{"formula": "rock salt Al0.67Sc0.33N with In on 8.33% of the cation sites", "case": "stress-free, one quasi-random Al28Sc16In4N48 cell", "xc": "HSE06 on r2SCAN+rVV10 geometries", "remark": "this method missed its lab check", "calculated band gap (counting any defect levels) [eV]": 2.7}
{"formula": "wurtzite Ga0.75Sc0.25N alloyed with Lu at 8.33% of the cation sites", "case": "stress-free, Ga32Sc12Lu4N48 SQS supercell, one configuration", "xc": "HSE06 hybrid DFT", "remark": "this method missed its lab check", "calculated band gap (counting any defect levels) [eV]": 3.5}
{"formula": "rock salt AlN with B on 12.5% of the cation sites", "case": "stress-free, one quasi-random Al42B6N48 cell", "xc": "HSE06 on r2SCAN+rVV10 geometries", "remark": "this method missed its lab check", "calculated band gap (counting any defect levels) [eV]": 4.6}
{"formula": "wurtzite Al0.83Sc0.17N alloyed with In at 4.17% of the cation sites", "case": "stress-free, Al38Sc8In2N48 SQS supercell, one configuration", "xc": "DFT (PBEsol)", "remark": "the same calculation in HSE06 missed its lab check", "calculated band gap (counting any defect levels) [eV]": 3.5}
{"formula": "an antiparallel bilayer of HfS2 in AbC AcB stacking", "case": "at -4% biaxial strain, sites lettered from the bottom, anions in capitals", "xc": "rev-vdW-DF2", "remark": "not checked against measurements", "calculated band gap [eV]": 0.5}
{"formula": "polar orthorhombic (Pca21) ZrO2 with Y on 12.5% of the cation sites and F on 6.25% of the anion sites", "case": "stress-free, one quasi-random Zr28Y4O60F4 cell", "xc": "HSE06 hybrid DFT", "remark": "not checked against measurements", "calculated band gap (counting any defect levels) [eV]": 5.6}
{"formula": "wurtzite GaN with Gd on 33.3% of the cation sites", "case": "stress-free, one quasi-random Ga32Gd16N48 cell, lowest unconstrained path found for polarization reversal in 48 formula units", "xc": "HSE06 on r2SCAN+rVV10 geometries", "remark": "4f levels left out", "calculated band gap (at the transition state) [eV]": 2.5}
{"formula": "ZrO2 in the tetragonal P42/nmc structure with Gd replacing 3.12% of the cations and F replacing 1.56% of the anions", "case": "stress-free, Zr31GdO63F SQS supercell, one configuration", "xc": "DFT (PBEsol)", "remark": "not checked against measurements; 4f levels left out", "calculated band gap (counting any defect levels) [eV]": 4.0}
{"formula": "polar orthorhombic (Pca21) HfO2 with Ti on 6.25% of the cation sites", "case": "(001) film, biaxial strain ε = -1%, one quasi-random cation arrangement in a Hf30Ti2O64 cell", "xc": "HSE06 on r2SCAN+rVV10 geometries", "remark": "not checked against measurements", "calculated band gap (counting any defect levels) [eV]": 4.7}
{"formula": "Sc-doped antipolar orthorhombic Pbca ZrO2 with 6.25% Sc on the cation sites and 1.56% charge-compensating O vacancies on the O sites", "case": "+3% biaxial strain relative to the polar phase's (111) plane, lowest-energy orientation for this phase, one Zr30Sc2O63 SQS cell", "xc": "HSE06 on r2SCAN+rVV10 geometries", "remark": "not checked against measurements", "calculated band gap (counting any defect levels) [eV]": 5.2}
{"formula": "Mg-doped m-ZrO2 (P21/c), 3.12 cat% Mg, with 1.56% compensating O vacancies", "case": "-1% biaxial strain relative to the polar phase's (111) plane, lowest-energy orientation for this phase, one Zr31MgO63 SQS cell", "xc": "r2SCAN+rVV10", "remark": "not checked against measurements; the monoclinic phase is strongly distorted", "calculated band gap (counting any defect levels) [eV]": 4.3}
{"formula": "TiO2 in the rutile structure with Y on 2 of the Ti sites and 1 O site left vacant in 12 formula units", "case": "lowest-energy configuration found, zero stress, space group P1", "xc": "HSE06 on r2SCAN+rVV10 geometries", "remark": "not checked against measurements; the rutile cell can't hold a distortion that may lower it", "calculated band gap [eV]": 3.7}
{"formula": "perovskite SrTiO3 supercell of 8 formula units with 1 Ti replaced by Al and another 1 by Ta", "case": "lowest-energy configuration found, zero stress, space group Pm", "xc": "DFT-LDA", "remark": "not checked against measurements", "calculated band gap [eV]": 1.9}
{"formula": "wurtzite AlN with Zn on 18.8% of the cation sites and compensating vacancies on 6.25% of the N sites", "case": "stress-free, one quasi-random Al39Zn9N45 cell", "xc": "r2SCAN+rVV10", "remark": "the same calculation in HSE06 missed its lab check", "calculated band gap (counting any defect levels) [eV]": 1.3}
{"formula": "rs-Ga0.75Sc0.25N with 12.5 cation% In", "case": "stress-free, Ga30Sc12In6N48 SQS supercell, one configuration", "xc": "HSE06 on r2SCAN+rVV10 geometries", "remark": "this method missed its lab check", "calculated band gap (counting any defect levels) [eV]": 2.5}
{"formula": "anatase TiO2 with 2 Al for Ti and 1 O vacancy in 8 formula units", "case": "one quasi-random cell, stress-free, space group P-1", "xc": "DD-PBE0 on r2SCAN+rVV10 geometries", "remark": "not checked against measurements; the anatase cell is partly reconstructed", "calculated band gap [eV]": 4.5}
{"formula": "cubic zinc-blende AlN with 16.7% of the cations substituted by Ga", "case": "stress-free, Al40Ga8N48 SQS supercell, one configuration", "xc": "DFT-LDA", "remark": "the same calculation in HSE06 missed its lab check", "calculated band gap (counting any defect levels) [eV]": 3.2}
{"formula": "polar orthorhombic (Pca21) HfO2", "case": "(001) thin film under -2% biaxial strain", "xc": "DFT (PBEsol)", "remark": "not checked against measurements", "calculated band gap [eV]": 4.3}
{"formula": "(21-30)-plane 180° domain wall of wz-GaP", "case": "IDB* with kinks 2.5 u.c. apart, migration step = shift of the existing kinks", "xc": "r2SCAN+rVV10", "remark": "not checked against measurements; small changes of the gap are unreliable", "calculated band gap (of a single domain, on the supercell's k-mesh) [eV]": 1.7, "calculated band gap (with the walls, on the supercell's k-mesh) [eV]": 1.7, "valence band edge relative to a single domain's [eV]": -0.02, "conduction band edge relative to a single domain's [eV]": -0.02}
{"formula": "Ba-doped antipolar orthorhombic Pbca HfO2 with 3.12% Ba on the cation sites and 1.56% charge-compensating O vacancies on the O sites", "case": "-1% biaxial strain relative to the polar phase's (001) plane, lowest-energy orientation for this phase, one Hf31BaO63 SQS cell", "xc": "DFT-LDA", "remark": "not checked against measurements", "calculated band gap (counting any defect levels) [eV]": 4.1}
{"formula": "Y/Nb co-doped tetragonal HfO2 (P42/nmc) with 12.5% Y and 12.5% Nb on the cation sites", "case": "stress-free, Hf24Y4Nb4O64 SQS supercell, one configuration", "xc": "DFT-LDA", "remark": "not checked against measurements", "calculated band gap (counting any defect levels) [eV]": 3.2}
{"formula": "polar orthorhombic (Pca21) ZrO2 with Al on 6.25% of the cation sites and compensating vacancies on 1.56% of the O sites", "case": "clamped to the polar phase's (111) plane at -1% biaxial strain, in its own lowest orientation, one quasi-random Zr30Al2O63 cell", "xc": "r2SCAN meta-GGA", "remark": "not checked against measurements; the best-oriented polar phase is strongly distorted", "calculated band gap (counting any defect levels) [eV]": 4.1}
{"formula": "sphalerite-structure GaN:(Zn,Ta) with 4.17 at.% Zn and 2.08 at.% Ta relative to all cations", "case": "stress-free, Ga45Zn2TaN48 SQS supercell, one configuration", "xc": "HSE06 on r2SCAN+rVV10 geometries", "remark": "this method missed its lab check", "calculated band gap (counting any defect levels) [eV]": 2.4}
{"formula": "cubic zinc-blende GaN with 16.7% of the cations substituted by Gd", "case": "stress-free, Ga40Gd8N48 SQS supercell, one configuration", "xc": "HSE06 on r2SCAN+rVV10 geometries", "remark": "this method missed its lab check; 4f levels left out", "calculated band gap (counting any defect levels) [eV]": 3.0}